Computed values

[DD-RSH-CAM] romarchite (tin monoxide), zinc interstitial: Zn–Sn nearest-neighbour bond length for charge +2 = 2.53 angstrom